Calculated properties

Compound; Symmetry; Functional; Result
BaMg2P2O8; R-3; r²SCAN+D4; "lowest optical phonon at the zone centre (negative if imaginary) 95.22 cm⁻¹; mean electronic relative permittivity 2.756; long-wavelength refractive index (mean over directions) 1.660; birefringence (extraordinary less ordinary index) -0.003"
LaScO₂Te; No. 107; LDA; lowest optical phonon at the zone centre (negative if imaginary) 78.40 cm⁻¹
AgCuAl2; Pmmm; LDA; lowest optical phonon at the zone centre (negative if imaginary) 59.11 cm⁻¹
MgSc3N; Pm-3m; r²SCAN; lowest optical phonon at the zone centre (negative if imaginary) 195.3 cm⁻¹